B2 Zr1 (space group P6/mmm), F bound to the B vacancy, F coordination: 3 Zr + 4 B; r²SCAN; shortest F-Zr interatomic distance 2.05 Å; shortest F-B interatomic distance 2.36 Å; distance from F to the nearest ideal B lattice site (vacant) 1.05 Å